First-principles data

[derived from a search for surface states (r2SCAN)] Al3CaO7Sc (No. 14): share of the crystal's semilocal gap that the face keeps = 89 %
[r²SCAN] LiO23ScZr11(100) surface (No. 1) (remark: may be polar): surface energy = 1.27 J/m²
[the study of a defect (r2SCAN, against HSE06's band edges, with one trapped carrier's self-interaction removed)] Al10BeC4N12Si5 (No. 156), Mg(Al): defect's formation energy in mid-gap, under the growth that favours it = 0.41 eV
[r2SCAN+rVV10] indium monochloride(010) surface (No. 63): semilocal ionisation energy = 4.26 eV, semilocal electron affinity = 3.14 eV